Calculated properties

ZrRu2Sn (space group Fm-3m) by LDA → V/N 16.2 Å³/atom
intermetallic NbW₂Mo₈ (space group C2/m), (010) in-plane biaxial strain of -1.6% by HSE06 → calculated VBM–CBM gap 0.00 eV
C₁₈H₁₄O₂S₂ (space group P-1) by PBEsol+D3 → calculated smallest valence-to-conduction band gap at the same k-point 1.099 eV
Hf₂MoSe₃Te₃ (space group P3m1) by HSE06 → density of states N(E) averaged over approximately E_F ± 0.2 eV 0.163 states/eV per atom